Computed values

With LAK, we obtain for tetragonal CaSrNb2O6 (space group #123) (remark: doubtful: it includes the strain energy of another functional's geometry) a heat of formation of -2.95 eV atom⁻¹.